formula  system  method  remark  quadrupole coupling C_Q of ¹⁷O [MHz]
amorphous InGaZnO4 of low density (5.24 g/cm³)  O atom (bonded to 3 In and 1 Ga; 2.86 Å from the defect) at an O vacancy holding two H (charge 0; as two H on metals; the missing O was bonded to 2 Ga and 1 Zn; nearest metals Ga at 1.9 Å, Zn at 2.1 Å, Ga at 2.2 Å, In at 3.4 Å and Ga at 3.7 Å)  HSE06 on r2SCAN geometries  such values missed their lab check; a learned potential made the glass  2.64